Simulation summary

| Crystal | Space group | Method | Result |
|---|---|---|---|
| MnCrTe4 | P2/m, No. 10 | r2SCAN+rVV10 | states at the Fermi level per eV per atom of its element (Mn 3d) 0.11; states at the Fermi level per eV per atom of its element (Cr 3d) 0.18; states at the Fermi level per eV per atom of its element (Te 5s) 0.005; states at the Fermi level per eV per atom of its element (Te 5p) 0.38 |
| SrCu5Au7 | Imm2 | r2SCAN meta-GGA | states at the Fermi level per eV per atom of its element (Sr 4d) 0.27; states at the Fermi level per eV per atom of its element (Cu 3d) 0.095; states at the Fermi level per eV per atom of its element (Au 5d) 0.067 |
| MgNi2Al9 | I41/amd | r2SCAN meta-GGA | states at the Fermi level per eV per atom of its element (Ni 3d) 0.24; states at the Fermi level per eV per atom of its element (Al 3p) 0.16 |
| Y3AlGe2 | Pnma | r2SCAN meta-GGA | states at the Fermi level per eV per atom of its element (Y 4d) 0.71; states at the Fermi level per eV per atom of its element (Al 3p) 0.15; states at the Fermi level per eV per atom of its element (Ge 4s) 0.007; states at the Fermi level per eV per atom of its element (Ge 4p) 0.099 |
| Sc2Rh2In | Immm, No. 71 | r2SCAN meta-GGA | states at the Fermi level per eV per atom of its element (Sc 3d) 0.67; states at the Fermi level per eV per atom of its element (Rh 4d) 0.41; states at the Fermi level per eV per atom of its element (In 5s) 0.048; states at the Fermi level per eV per atom of its element (In 5p) 0.62 |
| Li2Pd2Cd2InSn | P-4m2, No. 115 | r2SCAN meta-GGA | states at the Fermi level per eV per atom of its element (Pd 4d) 0.17; states at the Fermi level per eV per atom of its element (Cd 4d) 0.009; states at the Fermi level per eV per atom of its element (In 5s) 0.070; states at the Fermi level per eV per atom of its element (In 5p) 0.53; states at the Fermi level per eV per atom of its element (Sn 5s) 0.060; states at the Fermi level per eV per atom of its element (Sn 5p) 0.53 |
| L21 Cu2ZnAl | Fm-3m, No. 225 | r2SCAN meta-GGA | states at the Fermi level per eV per atom of its element (Cu 3d) 0.049; states at the Fermi level per eV per atom of its element (Zn 3d) 0.007; states at the Fermi level per eV per atom of its element (Al 3p) 0.28 |
| Hf3Cu2Zn9 | Immm, No. 71 | r2SCAN meta-GGA | states at the Fermi level per eV per atom of its element (Hf 5d) 1.04; states at the Fermi level per eV per atom of its element (Cu 3d) 0.082; states at the Fermi level per eV per atom of its element (Zn 3d) 0.014 |
| YNi6Si4 | P-6m2 | r2SCAN meta-GGA | states at the Fermi level per eV per atom of its element (Y 4d) 0.63; states at the Fermi level per eV per atom of its element (Ni 3d) 0.52; states at the Fermi level per eV per atom of its element (Si 3p) 0.29 |
| FePd12Sn3 | P4/mmm, No. 123 | r2SCAN meta-GGA | states at the Fermi level per eV per atom of its element (Fe 3d) 0.37; states at the Fermi level per eV per atom of its element (Pd 4d) 0.37; states at the Fermi level per eV per atom of its element (Sn 5s) 0.086; states at the Fermi level per eV per atom of its element (Sn 5p) 0.22 |
| Sc4AsTe2Se | P2/m, No. 10 | r2SCAN meta-GGA | states at the Fermi level per eV per atom of its element (Sc 3d) 0.86; states at the Fermi level per eV per atom of its element (As 4s) 0.005; states at the Fermi level per eV per atom of its element (As 4p) 0.041; states at the Fermi level per eV per atom of its element (Te 5s) 0.004; states at the Fermi level per eV per atom of its element (Te 5p) 0.071; states at the Fermi level per eV per atom of its element (Se 4p) 0.035 |
| BaCu2Ga | P63/mmc, No. 194 | r2SCAN meta-GGA | states at the Fermi level per eV per atom of its element (Ba 5d) 0.67; states at the Fermi level per eV per atom of its element (Cu 3d) 0.13; states at the Fermi level per eV per atom of its element (Ga 4s) 0.039; states at the Fermi level per eV per atom of its element (Ga 4p) 0.70 |